Calculated properties

[transition-state theory on HSE06-D3(BJ)//r²SCAN+rVV10] dimerized Si(100)-(2×1) with one terminal Si-F bond per dimer atom, etch step (*O)2(*SiF)SiF + HF(g) → (*O)2SiF2 + *SiHF (HF breaking the Si-Si dimer bond; O inserted in two of its back bonds), lateral cell size: 1.18 nm² (remark: r2SCAN+rVV10 missed its lab check on barriers): log10 of the reaction rate per free site in s⁻¹ from the gas phase at 1 Torr and 25 °C = -21.9, log10 of the reaction rate per free site in s⁻¹ from the gas phase at 1 Torr and 250 °C = -11.3, log10 of the reaction rate per free site in s⁻¹ from the gas phase at 1 Torr and 600 °C = -5.5, decadic logarithm of the barrier-crossing rate constant in s⁻¹ from the adsorbed state at 25 °C = -15.3, decadic logarithm of the barrier-crossing rate constant in s⁻¹ from the adsorbed state at 250 °C = -3.4